Simulation summary

Calculations on MnPt2Se6 (C2/m) with r²SCAN+rVV10 yield a hole effective mass mh* at 8° from [001] of 0.46 m₀, an effective mass of holes in the b direction of 1.6 m₀ and an effective mass of holes at 8° to the bc-plane normal of 2.3 m₀.
Calculations on Al2 B8 Ba4 Br3 Na1 O18 (No. 102) with r²SCAN yield a hole effective mass along c of 0.32 m₀.
With r²SCAN+U+rVV10, we obtain for Cl8 Cr1 K3 Rb3 (No. 12) an effective mass of holes at 13° to the a-axis of 23 m₀.
Calculations on Ba3 S4 Sr1 (No. 65) with r²SCAN+rVV10 yield a mh* (∥ a) of 0.85 m₀, a hole effective mass along c of 0.86 m₀ and an effective mass of holes in the b direction of 0.96 m₀.
Calculations on Br1 Cd1 Cl2 Rb1 (No. 123) with r²SCAN+rVV10 yield a mh (∥ ab) of 1.4 m₀ and a hole effective mass along c of 0.38 m₀.
Calculations on Ag1 P1 S5 Ti1 (No. 2) with r²SCAN+rVV10 yield a hole effective mass mh* at 8° to the [1−10] axis of 2.7 m₀, a hole effective mass mh* at 10° to the [110] axis of 5.0 m₀ and a hole effective mass perpendicular to the ab plane of 23 m₀.
With r²SCAN+U, we obtain for CrUO4 (chromium monouranate) (No. 60) a mh* (∥ a) of 2.8 m₀ and a hole effective mass along c of 14 m₀.
Calculations on Ga1 H2 P1 S4 (No. 1) with r²SCAN+rVV10 yield a hole effective mass mh* at 24° to the [111] axis of 1.5 m₀, a hole effective mass mh* at 12° to the [1−10] axis of 3.6 m₀ and a hole effective mass mh* at 10° to the [11−1] axis of 6.5 m₀.
With r²SCAN, we obtain for Cu2ZnSnS4 (P-42m) a mh (∥ ab) of 0.70 m₀ and a hole effective mass along c of 0.94 m₀.
Calculations on Ag2 Ba1 Se2 (No. 164) with r²SCAN+rVV10 yield a mh (∥ ab) of 0.53 m₀ and a hole effective mass along c of 1.0 m₀.
Calculations on CaV5O7 (P21/m) with r²SCAN+U yield an effective mass of holes in the [10−1] direction of 4.8 m₀ and an effective mass of holes in the b direction of 39 m₀.
With r²SCAN, we obtain for CaVTeO6 (P-31c) a mh (∥ ab) of 14 m₀ and a hole effective mass along c of 20 m₀.